Calculated properties

Calculations on hexagonal Y2PdAs2 [P6_3mc] with GGA-PBEsol yield a cell volume per atom of 21.2 Å³ per atom.
With MACE-MPA-0 (machine-learned potential), we obtain for monoclinic MgGaVS3Se [Cm] a cell volume per atom of 23.6 Å³ per atom.
Calculations on hexagonal RhZn2Al6 [P-62m] with MACE-MPA-0 (machine-learned potential) yield a cell volume per atom of 15.5 Å³ per atom.
Calculations on Sc6PAs5 [C2/m] with PET-OMat-S (machine-learned potential) yield a cell volume per atom of 20.4 Å³ per atom.
Calculations on cubic TaW2Mo [Fm-3m] with r²SCAN yield a cell volume per atom of 16.2 Å³ per atom.
Calculations on TiNiSi-type LaPdSn with GGA-PBEsol yield a cell volume per atom of 23.6 Å³ per atom.
With r²SCAN, we obtain for tetragonal V3Mo2Al [P4/mmm] a cell volume per atom of 14.3 Å³ per atom.
With PET-OMAD-S (machine-learned potential), we obtain for rhombohedral HfTa2NbC4 [R3m] a cell volume per atom of 11.2 Å³ per atom.